First-principles data

At the TASK level, ordered Ca0.5Ba0.5PTe1.5Se1.5 (P1, triclinic) shows a calculated minimum direct band gap of 2.045 eV.

According to r²SCAN, Ru4Sc3Zr (C2/m, monoclinic) has a density ρ of 7.926 g/cm3, an average nearest-neighbor distance of 2.756 Å, a lattice parameter a of 9.070 Å, a lattice parameter b of 6.421 Å, a unit-cell parameter c of 10.14 Å and a conventional-cell β of 116.6 °.

According to r²SCAN+rVV10, HfRe2S3Se2Te (Cm, monoclinic) (biaxially strained by -0.8% in the (001) plane) has a volume per atom of 20 Å³/atom.

According to HSE03, U2Zr (P6/mmm, hexagonal) has an average DOS within approximately ±0.2 eV of the Fermi level of 1.290 states/eV per atom and a mean magnitude of the group velocity on the Fermi surface of 2.776 10⁵ m/s.

According to v2-sregTM, PdTe5 (C2/m, monoclinic) (biaxially strained by +2% in the (001) plane) has a calculated E_gap of 0.0 eV.

At the MS1 level, FeMn2Nb (P4/mmm, tetragonal) (lattice fixed to that of NbRu2Fe) shows a magnetic moment of 1.8 μB per atom.

According to PBEsol, Mg6AgGa2 (P-62m) has a B_0 of 51 GPa.

At the PBEsol level, CoRh5 (P-3m1, trigonal) (biaxially strained by +0.5% in the (0001) plane) shows an average in-plane stress (tensile positive) of 3.076 GPa.